Computed values

| Crystal | Case | Functional | Remark | Theoretical doping-induced band gap change between the host-like band edges [eV] |
|---|---|---|---|---|
| H-doped In₂O₃ (Ia-3, 4.8×10²⁰ cm⁻³, 1.04% of O sites substituted) | regularly spaced neutral dopants, constrained to the pristine r2SCAN cell, no SO coupling | TASK on r2SCAN geometries | the same calculation in HSE06 missed its lab check | 0.073 |
| MgZnO2 (Pmc21) with H on 3.12% of the O sites (1.3×10²¹ cm⁻³) | ordered alloy, periodic array of neutral dopants, site beside 2 Mg and 2 Zn, at the undoped r2SCAN lattice, site symmetry m, no spin-orbit coupling | HSE06 on r2SCAN geometries | this method missed its lab check; another form is close in energy, and other methods may prefer it | 0.103 |
| In-site-doped InP (F-43m) with 6.1×10²⁰ Ga atoms per cm³ (3.12% of that sublattice) | regular array of uncharged dopant atoms, r2SCAN+rVV10-optimized cell of the undoped host, spin-orbit effects omitted | LAK on r2SCAN geometries | the same calculation in HSE06 missed its lab check | -0.030 |
| R3m-phase InGaZnO₄ doped on the In site at Sc/(Sc + In) = 11.1 at.% (1.4×10²¹ Sc atoms/cm³) | gallium and zinc occupying different crystal layers, neutral dopant superlattice, r2SCAN cell parameters of the undoped host, SOC excluded | LAK on r2SCAN geometries | the same calculation in HSE06 missed its lab check | 0.122 |
| 2H-MoSe₂:P (P63/mmc, [P] = 3.2×10²⁰ cm⁻³, 1% of Se sites) | layered bulk, neutral dopants in a periodic supercell, undoped r2SCAN+rVV10 lattice parameters, without SOC | r2SCAN on r2SCAN+rVV10 geometries | the same calculation in HSE06 missed its lab check | -0.047 |
| cubic SrTiO3 (Pm-3m) with F on 1.23% of the O sites (6.2×10²⁰ cm⁻³) | periodic array of neutral dopants, at the undoped r2SCAN lattice, no spin-orbit coupling | DFT (r2SCAN) | the same calculation in HSE06 missed its lab check; forms that distort the whole host were lower | 0.079 |
| O-doped Si (Fd-3m, 3.12 at.% substitutional O, 1.5×10²¹ cm⁻³) | ordered uncharged dopants of point symmetry mm2, r2SCAN-optimized lattice of the undoped material, spin-orbit effects ignored | TASK on r2SCAN geometries | not checked against measurements; the host is distorted throughout the cell; other states lie between the host-like edges | 0.186 |
| C-substituted AlP (F-43m, Al-site dopant fraction 6.25%, dopant concentration 1.5×10²¹ cm⁻³) | regularly spaced neutral dopants, constrained to the pristine r2SCAN cell, no SO coupling | LAK on r2SCAN geometries | not checked against measurements; other states lie between the host-like edges | -0.079 |
| anatase TiO₂ (I41/amd) doped with Sn on 3.12% of the Ti sites (9.1×10²⁰ cm⁻³) | regularly spaced neutral dopants, constrained to the pristine r2SCAN cell, no SO coupling | TASK on r2SCAN geometries | the same calculation in HSE06 missed its lab check | 0.055 |
| 2H-WS₂:N (P63/mmc, [N] = 3.7×10²⁰ cm⁻³, 1% of S sites) | layered bulk, neutral dopants in a periodic supercell, undoped r2SCAN+rVV10 lattice parameters, without SOC | LAK on r2SCAN+rVV10 geometries | the same calculation in HSE06 missed its lab check | -0.075 |
| 2H-WSe₂:Te (P63/mmc, [Te] = 3.2×10²⁰ cm⁻³, 1% of Se sites) | layered bulk, neutral dopants in a periodic supercell, undoped r2SCAN+rVV10 lattice parameters, without SOC | r2SCAN on r2SCAN+rVV10 geometries | the same calculation in HSE06 missed its lab check | -0.008 |
| ZnO (P63mc) with Bi on 2.78% of the Zn sites (1.2×10²¹ cm⁻³) | periodic array of neutral dopants, at the undoped r2SCAN lattice, no spin-orbit coupling | DFT (r2SCAN) | the same calculation in HSE06 missed its lab check | 0.360 |
| cubic SrTiO₃:Ta (Pm-3m) with Ta_Ti on 3.7% of Ti sites, 6.2×10²⁰ cm⁻³ | regularly spaced neutral dopants, constrained to the pristine r2SCAN cell, no SO coupling | LAK on r2SCAN geometries | the same calculation in HSE06 missed its lab check; forms that distort the whole host were lower | 0.078 |
| H-doped Zn₂SnO₄ (P₄₁₂₂), 6.25% H_O, 3.1×10²¹ cm⁻³ | ordered neutral dopants, site coordinated by 3 Zn + 1 Sn, undoped-host r2SCAN lattice, point symmetry 1, no SOC | HSE06 on r2SCAN geometries | not checked against measurements; its carriers are neither clearly free nor bound | 0.316 |
| anatase TiO2 (I41/amd) with Hf on 1.56% of the Ti sites (4.6×10²⁰ cm⁻³) | periodic array of neutral dopants, at the undoped r2SCAN lattice, no spin-orbit coupling | TASK on r2SCAN geometries | the same calculation in HSE06 missed its lab check | 0.019 |
| GaP (F-43m) with Te on 1.56% of the P sites (3.9×10²⁰ cm⁻³) | periodic array of neutral dopants, at the undoped r2SCAN lattice, no spin-orbit coupling | TASK on r2SCAN geometries | the same calculation in HSE06 missed its lab check | -0.034 |
| GaSb (F-43m) with Se on 3.12% of the Sb sites (5.5×10²⁰ cm⁻³) | periodic array of neutral dopants, at the undoped r2SCAN+rVV10 lattice, no spin-orbit coupling | LAK on r2SCAN geometries | the same calculation in HSE06 missed its lab check | -0.072 |
| wz-CdSe (P6_3mc) with 2.78% Br substitution on the Se sublattice, 4.9×10²⁰ cm⁻³ | regular array of uncharged dopant atoms, r2SCAN+rVV10-optimized cell of the undoped host, spin-orbit effects omitted | LAK on r2SCAN geometries | the same calculation in HSE06 missed its lab check | -0.018 |
| cubic diamond (Fd-3m) with 0.781% substitution of C by Si (dopant density 1.4×10²¹ cm⁻³) | regularly spaced neutral dopants, constrained to the pristine r2SCAN cell, no SO coupling | HSE06 on r2SCAN geometries | this method missed its lab check | -0.102 |
| 2H-WSe2 (P63/mmc) with Ru on 4.17% of the W sites (6.7×10²⁰ cm⁻³) | bulk layered crystal, periodic array of neutral dopants, at the undoped r2SCAN+rVV10 lattice, site symmetry mm2, no spin-orbit coupling | TASK on r2SCAN+rVV10 geometries | not checked against measurements; another form is close in energy, and other methods may prefer it; other states lie between the host-like edges | 0.111 |
| Sb-site-doped InSb (F-43m) with 9.0×10²⁰ Bi atoms per cm³ (6.25% of that sublattice) | regular array of uncharged dopant atoms, r2SCAN+rVV10-optimized cell of the undoped host, spin-orbit effects omitted | TASK on r2SCAN geometries | the same calculation in HSE06 missed its lab check | -0.092 |
| Ta_Ti-doped cubic SrTiO₃ (Pm-3m) at 12.5% Ti-site occupancy (2.1×10^21 cm^-3) | regularly spaced neutral dopants, constrained to the pristine r2SCAN cell, no SO coupling | TASK on r2SCAN geometries | the same calculation in HSE06 missed its lab check; forms that distort the whole host were lower | 0.292 |
| Zn₂SnO₄ (P₄₁₂₂) doped with Sb on 6.25% of the Sn sites (7.7×10²⁰ cm⁻³) | regularly spaced neutral dopants, constrained to the pristine r2SCAN cell, no SO coupling | LAK on r2SCAN geometries | the same calculation in HSE06 missed its lab check | -0.058 |
| Al-site-doped AlP (F-43m) with 7.6×10²⁰ C atoms per cm³ (3.12% of that sublattice) | regularly spaced neutral dopants, constrained to the pristine r2SCAN cell, no SO coupling | LAK on r2SCAN geometries | not checked against measurements; other states lie between the host-like edges | -0.040 |